formula, space group, method, atomic volume [Å³/atom]
NiPtO4, I41md, r2SCAN+U, 10.2